Computed values

Calculations on the second transition state in the aqueous cleavage of the Zn-O bond of Zn(OH)(H2O)2-OIn(OH)2(H2O) (a cluster model of an oxide of In, Ga, Zn or Sn, such as IGZO or ITO) by H2O2 (keeping its O-O bond) (3 further explicit waters, etchant at 1 mol/L, a path on which the metal first binds the new group; at this point: Zn-O breaks) with B3LYP-D4/C-PCM yield a Zn–O(leaving group) distance of 2.553 Å and a magnitude of the imaginary wavenumber of 99 1/cm.

With HSE06, we obtain for Ag_i in baddeleyite-type HfO2 (total magnetic moment 1 μB for q = +2 and 0 μB for q = +1) (remark: such values missed their lab check) an E_rel (q = +2, from the q = +1 geometry) of 1.40 eV and an E_rel (q = +1, from the q = +2 geometry) of 1.49 eV.

Calculations on gaseous Si(iPr)4 (name: tetraisopropylsilane) with binary-encounter-Bethe (BEB) theory on Hartree-Fock orbitals with an ωB97M-V threshold (remark: not checked against measurements) yield a Maxwellian-averaged ionization rate coefficient at an electron temperature of 2 eV of 8.6e-16 m³/s, a Maxwellian-averaged ionization rate coefficient at an electron temperature of 3 eV of 6.7e-15 m³/s, a Maxwellian-averaged ionization rate coefficient at an electron temperature of 5 eV of 4.5e-14 m³/s and a Maxwellian-averaged ionization rate coefficient at an electron temperature of 10 eV of 2.4e-13 m³/s.

With RPBE on r²SCAN geometries, we obtain for slip by 1/2[110] on (001) in TiC in Fm-3m (remark: not checked against measurements) an unstable SFE with out-of-plane relaxation only of 2800 mJ/m².

With transition-state theory on optB88-vdW//r²SCAN+rVV10, we obtain for H2 adsorbed on amorphous TiO2 surface of 4.1 OH/nm² carrying the O-MoCl4* product of the MoCl5 step O-H* + MoCl5 → O-MoCl4* + HCl (lateral cell area 1.46 nm², under 10 Pa of gas) (remark: not checked against measurements; one patch of a glass that a learned potential made) a log10 θ_eq of the intact molecule at 250 °C, neglecting reactions of -7.8.

With r²SCAN-D4//ωB97X-D3(BJ), we obtain for the gas-phase dissociation Mo(NtBu)2 → Mo(NtBu) + NtBu (remark: not checked against measurements; a ground state's spin is unsure) a 0 K bond dissociation energy of 5.05 eV.

With r²SCAN+rVV10 with HSE06 band edges, we obtain for Ti_i in 3R-MoS2 in R3m (best-case growth conditions for incorporation, μ_Ti = -1.96 eV with the elemental standard state as zero) (remark: a lower state may be missing; the defect may not keep this charge in a larger cell; not checked against measurements) a formation energy (charge -1, Fermi level at VBM) of 4.54 eV and a formation energy (charge -2, Fermi level at VBM) of 6.23 eV.

With HSE06+rVV10 on r²SCAN+rVV10 geometries, we obtain for one Au atom on free-standing monolayer 1H-MoSe2 with one Mo vacancy (remark: the same calculation in r2SCAN+rVV10 missed its lab check) an E_sheet + E_free atom − E_sheet+atom at the most stable site of 4.50 eV, a relative energy of the permeation transition state (reference: isolated atom) of -4.49 eV, an energy relative to an adatom on the pristine sheet at its deepest site of -3.61 eV and a relative energy of the pass-through transition state (zero: adatom on pristine sheet) of -3.61 eV.

Calculations on an O atom (bonded to 1 Ga and 2 Zn; 2.77 Å from the defect) at an O vacancy holding two H (charge 0; as two H on metals; the missing O was bonded to 2 Ga and 1 Zn; nearest metals Ga at 1.9 Å, Ga at 2.0 Å, Zn at 2.2 Å, Ga at 3.1 Å and Ga at 3.2 Å) in amorphous InGaZnO_x (In/Ga/Zn molar ratio 1/3/2) with r2SCAN (remark: not checked against measurements; a learned potential made the glass; with the core hole its sign may differ) yield an initial-state O 1s core-level shift (CLS) from the mean O binding energy in the defect-free film of -0.38 eV and a change in the atom's initial-state O 1s binding energy on introducing the defect of -0.15 eV.

With optB86b-vdW on r²SCAN geometries, we obtain for vacancy-assisted nickel migration in cubic RuAl in Pm-3m (Al-substitutional, in a pair with V_Al, rich limits at Δμ_i = 0 or zero vacancy formation energy, whichever is reached first, without other compounds) (remark: the same calculation in r2SCAN missed its lab check; a lower, disordered structure isn't counted; an upper bound; the vacancy wasn't relaxed in its final electronic state; diffusion in real samples may be far faster) a diffusion activation energy at the equilibrium vacancy concentration under Ru-rich conditions of 5.40 eV and a diffusion activation energy at the equilibrium vacancy concentration under Al-rich conditions of 6.65 eV.

Calculations on hexagonal SrAlSi in P-6m2 (r2SCAN lattice parameters and atomic positions) with LAK yield a ρ₀λ product along a (constant mean free path approximation) of 17.8 ×10⁻¹⁶ Ω m², a resistivity–mean free path product for transport along c, constant-λ approximation of 29.5 ×10⁻¹⁶ Ω m² and a ρλ product (constant mean free path, from the direction-averaged conductivity) of 20.5 ×10⁻¹⁶ Ω m².

With rev-vdW-DF2, we obtain for the band of the Si-N stretch of NH2 bonded to Hf and Si (mixed with the motion of the slab's own bonds; one mode per cell) at the reacting site after the step N-H* + Hf(NEtMe)4 → N-Hf(NEtMe)3* + HNEtMe on (0001) face of beta-Si3N4 carrying 6.0 NH2 sites and 6.0 NH sites per nm² (lateral cell size 1.5 nm²) (remark: such values missed their lab check in r2SCAN+rVV10; the product may have lower forms) a harmonic frequency of 772 1/cm.